Computed values

DFT-PBE run on LaBN2 in Cmce, no. 64 finished: magnetic moment per atom = 0.00 μB/atom
DFT (r2SCAN) run on LaOF in P-62m, no. 189 finished: magnetic moment per atom = 0.00 μB/atom
r2SCAN+rVV10 run on K2PtBr6 in P21/c finished: magnetic moment per atom = 0.00 μB/atom
HSEsol run on Cu4MgSe2S in R-3m finished: magnetic moment per atom = 0.00 μB/atom
DFT (r2SCAN) run on Al7NiVTi in I4/mmm, no. 139 finished: magnetic moment per atom = 0.01 μB/atom
r2SCAN+rVV10 run on Sc2Sb in I4/mmm, no. 139 finished: magnetic moment per atom = 0.43 μB/atom
r2SCAN+U run on Cs2LiCr3F10 in C2/m (remark: the magnetic order is undecided) finished: magnetic moment per atom = 0.19 μB/atom
r2SCAN+U run on Ni2MgLi2O5 in Cm, no. 8 (remark: the magnetic order is undecided) finished: magnetic moment per atom = 0.20 μB/atom
DFT (r2SCAN) run on BaSrAgRuO5 in Pmmm finished: magnetic moment per atom = 0.00 μB/atom
DFT (r2SCAN) run on Co2BaGe2 in I4/mmm, no. 139 finished: magnetic moment per atom = 0.00 μB/atom
DFT (r2SCAN) run on Sn2Pd2NbSc in I-42d, no. 122 finished: magnetic moment per atom = 0.00 μB/atom
DFT (r2SCAN) run on OsCrBa2O6 in R-3m, no. 166 finished: magnetic moment per atom = 0.00 μB/atom
DFT (r2SCAN) run on Ta3FeS6 in P6_322, no. 182 (remark: the magnetic order is undecided) finished: magnetic moment per atom = 0.35 μB/atom
DFT (r2SCAN) run on Cs4Sn3I2Br10 in C2/m finished: magnetic moment per atom = 0.00 μB/atom
DFT-PBE run on IrYGe in P-6m2, no. 187 finished: magnetic moment per atom = 0.00 μB/atom
r2SCAN+rVV10 run on Au2AgI3 in P-42_1m, no. 113 finished: magnetic moment per atom = 0.00 μB/atom
DFT (r2SCAN) run on PbCdBa in P6_3/mmc, no. 194 finished: magnetic moment per atom = 0.00 μB/atom
DFT (r2SCAN) run on ReMoSi4 in P4/mmm, no. 123 finished: magnetic moment per atom = 0.00 μB/atom
r2SCAN+rVV10 run on AlTl2LiF6 in Fm-3m, no. 225 finished: magnetic moment per atom = 0.00 μB/atom
DFT-PBE run on SnS in Pm-3m, no. 221 finished: magnetic moment per atom = 0.00 μB/atom
PBE+U run on Ni4Na3O8 in P1, no. 1 (remark: the magnetic order is undecided) finished: magnetic moment per atom = 0.20 μB/atom
DFT (r2SCAN) run on YbPt2 in P6/mmm finished: magnetic moment per atom = 0.09 μB/atom
DFT (r2SCAN) run on IrLa2Si3 in P6/mmm, no. 191 finished: magnetic moment per atom = 0.00 μB/atom
r2SCAN+rVV10 run on β-Ni3Sb in Fm-3m, no. 225 finished: magnetic moment per atom = 0.00 μB/atom
DFT (r2SCAN) run on Al2YLaO6 in R32, no. 155 finished: magnetic moment per atom = 0.00 μB/atom
DFT (r2SCAN) run on Bi2TlO6 in P-31m, no. 162 finished: magnetic moment per atom = 0.00 μB/atom
DFT (r2SCAN) run on YGeB in P-6m2, no. 187 finished: magnetic moment per atom = 0.00 μB/atom
DFT (r2SCAN) run on Np2Li9N8 in I4/mmm, no. 139 finished: magnetic moment per atom = 0.00 μB/atom
r2SCAN+U run on MoTaPb2O6 in C2/m, no. 12 finished: magnetic moment per atom = 0.00 μB/atom
DFT (r2SCAN) run on OsGdSr2O6 in C2/m, no. 12 finished: magnetic moment per atom = 0.00 μB/atom
DFT-PBE run on double perovskite IrSm2LiO6 (remark: 4f moments left out) finished: magnetic moment per atom = 0.00 μB/atom
r2SCAN+U run on Fe4BaO5 in Immm, no. 71 finished: magnetic moment per atom = 0.00 μB/atom